{"compound": "LiBrO4·3H2O", "space_group": "P63mc, #186", "system": "electrons in the conduction band", "method": "HSE06+SOC", "thermoelectric power (TEP) at 300 K with doping of 1e+18 per cubic centimetre [μV/K]": -469, "thermoelectric power (TEP) at 300 K with doping of 1e+19 per cubic centimetre [μV/K]": -274, "thermoelectric power (TEP) at 300 K with doping of 1e+20 per cubic centimetre [μV/K]": -108, "thermoelectric power (TEP) at 300 K with doping of 1e+21 per cubic centimetre [μV/K]": -27}